{"compound": "cubic Si", "space_group": "Fd-3m, #227", "system": "interstitial B at the 90° Shockley partial, Burgers vector 1/6⟨112⟩, line along ⟨110⟩, glide plane (111), core structure: glide set, with the double-period reconstruction, one defect per 15.4 Å of line", "method": "dielectric-dependent r²SCAN hybrid on r²SCAN geometries", "remark": "the same calculation in r2SCAN missed its lab check; the core shifts or is rebuilt, so it depends on the defects' spacing", "dislocation binding energy with the Fermi level at the middle of the band gap, positive if attractive, defect charge +1 in the bulk and 0 at the dislocation core [eV]": 2.11}